Formula	Case	Method	Remark	σ_Bader(F) [e/nm²]
the bcc W(001) / 8.3 F atoms per nm² / bcc W(001) junction	listed from the bottom up, close-packed rows parallel	r²SCAN	an idealized interface	-6.1